Q: What does r²SCAN+rVV10 with PBEsol's Born charges and ε∞ give for rock-salt SrO with 1 Be for Sr in 16 formula units (stress-free, space group R3m, pseudocubic axes a ≤ b ≤ c, single domain at 0 K and fixed strain) (remark: this method missed its lab check)?
A: The directionally averaged static relative permittivity ε$_r$ is 15.5, the ε$_s$ along a is 15.5, the static dielectric constant along b is 15.5 and the static dielectric constant along c is 15.5.

Q: What does rev-vdW-DF2 give for Ni(Me-amd) adsorbed on Si-terminated NiSi2(111) precovered with 15.6 Ni per nm² (1.15 nm² cell, Me-amd: N,N'-dimethylacetamidinate)?
A: The shortest adsorbate-surface Ni-Ni bond length is 2.33 Å, the smallest bond length between Ni of the adsorbate and Si of the surface is 2.58 Å, the smallest bond length between N of the adsorbate and Ni of the surface is 1.95 Å, the intramolecular Ni–N bond length of the adsorbed species is 1.84 Å, the maximum C-N bond length within the adsorbate is 1.46 Å and the d(C–C) in the adsorbate is 1.51 Å.

Task: estimate the HSE06 on r²SCAN geometries result for a Zn atom (bonded to 5 O; to 4 O without the defect; 3.74 Å from the defect) at interstitial H (charge -1; as H on metal; nearest metals Zn at 1.8 Å, In at 2.0 Å, In at 2.1 Å, Zn at 2.9 Å and Zn at 2.9 Å) in amorphous In-Zn oxide (In:Zn = 1:2) (remark: such values missed their lab check; a learned potential made the glass; usually not the lowest form at this charge; includes a lasting rearrangement of the glass).
Answer: ⁶⁷Zn quadrupole coupling C_Q (eQV_zz/h) -14.0 MHz

Task: estimate the rev-vdW-DF2 result for the reaction Ru(Me-amd)2(CO)2* → Ru(Me-amd)2(CO)* + CO* on Al-terminated RuAl(100) precovered with 22.3 Ru per nm² (1.61 nm² cell, Me-amd: N,N'-dimethylacetamidinate) (remark: this method missed its lab check on clean surfaces' barriers; an adsorbed state may be short-lived; the program warned about an electronic state; the search may have missed a lower arrangement of the layer).
Answer: forward barrier E$_a$,fwd, referenced to the adsorbed reactant 0.33 eV

Q: What does r²SCAN with semicore states give for an O atom (bonded to 2 Ga and 1 Zn at 1.86 to 2.03 Å) in a-InGaZnO (In:Ga:Zn = 1:4:1) (pristine, quenched model 6) (remark: such values missed their lab check; a learned potential made the glass; the sign means little, as η is near 1)?
A: The C_Q(¹⁷O) is -5.36 MHz.

Task: estimate the PBEsol on HSE06 geometries result for a scandium–nitrogen defect pair (ScHf–NO) in monoclinic hafnium dioxide [No. 14] (charge -1, spin 1/2, on the O site with 4 Hf at a mean 2.20 Å, about C1 symmetry, nucleus: Sc with 6 O at 2.02 to 2.24 Å and 1 N at 2.53 Å, part of the defect, 2.53 Å from the atom with the most spin) (remark: this charge is never the stable one).
Answer: net spin within the atom's Voronoi cell 0.027 electrons

Q: What does r²SCAN+rVV10 give for polar orthorhombic (Pca21) ZrO$_2$ with Nd on 6.25% of the cation sites and compensating vacancies on 1.56% of the O sites ((111) layer under equibiaxial strain of 0%, one Zr$_{30}$Nd$_2$O$_{63}$ special quasi-random cell, domain-wall-free switching with interchange of spacer and polar sublayers) (remark: 4f levels left out)?
A: The volume per cation site (TS) is 34.42 Å³ and the calculated energy gap (at the transition state) is 3.95 eV.

Task: estimate the optB88-vdW on rev-vdW-DF2 geometries result for an ordered monolayer of the carboxylic acid C7H6O2 (R-COOH → RCOO* + ½ H2, R = phenyl) on bare Ag(111) (4.63 molecules per nm², 2 per cell) (remark: this kind of calculation missed its lab check; such changes were mostly too negative; noisy by about 0.05 eV).
Answer: change in work function after coating (Δφ) -0.75 eV

Q: What does HSE06-D3(BJ)//r²SCAN+rVV10 give for the etch step (*N)3Si(OH) + H2O(g) → (*N)2Si(OH)2 + *NH (H2O breaking the Si-N back bond) on a-Si$_3$N$_4$ with 4.3 NH$_2$/nm² and 4.3 NH/nm² (reacting Si: initial d(Si-O) = 1.65 Å, d(Si-N) = 1.74, 1.75, 1.77 Å, 1.77 Å bond broken, 1.16 nm² supercell) (remark: its edge-sharing tetrahedra may be unusually reactive; one patch of a glass that a learned potential made; one site of one small amorphous model; the surface is metastable, as it has a lower form)?
A: The calculated HOMO–LUMO gap of the thin slab with the reaction products adsorbed, including surface states is 4.54 eV.

Q: What does DD-PBE0 on HSE06 geometries give for a scandium–hafnium defect pair (ScAl–HfAl) in wurtzite aluminium nitride [No. 186] (charge 0, spin 1/2, about C1 symmetry, nucleus: Al with 4 N at 1.84 to 1.91 Å, 3.14 Å from the atom with the most spin)?
A: The quadrupole coupling constant C$_Q$(²⁷Al) is 3.19 MHz and the net spin within the atom's Voronoi cell is 0.005 electrons.

Q: What does r²SCAN+rVV10 give for a free-standing (0001) film of 7 cation layers cut from α (corundum, R-3c) Al2O3 (indexed on a 4.8 × 4.8 × 13.0 Å cell, 2×2 cell, bare, doped with 1 Sc for Al per 78 Å² cell, dopants in the second cation layer) (remark: not checked against measurements)?
A: The mean change on doping in the bond vectors of cation layer 1, counted from the face near the dopants is 0.06 Å, the mean change on doping in the bond vectors of cation layer 2, counted from the face near the dopants is 0.04 Å, the mean change on doping in the bond vectors of cation layer 3, counted from the face near the dopants is 0.02 Å, the mean change on doping in the bond vectors of cation layer 4, counted from the face near the dopants is 0.01 Å, the mean change on doping in the bond vectors of cation layer 5, counted from the face near the dopants is 0.00 Å and the mean change on doping in the bond vectors of cation layer 6, counted from the face near the dopants is 0.00 Å.

Task: estimate the r²SCAN result for vacancy-mediated gold diffusion in hafnium monocarbide (HfC) [No. 225] (C-substitutional, in a pair with V_C, rich limits at Δμ$_i$ = 0 or zero vacancy formation energy, whichever is reached first, without other compounds) (remark: this method missed its lab check; diffusion in real samples may be far faster).
Answer: Hf-rich activation energy for diffusion via equilibrium vacancies 3.90 eV and C-rich activation energy for diffusion via equilibrium vacancies 5.35 eV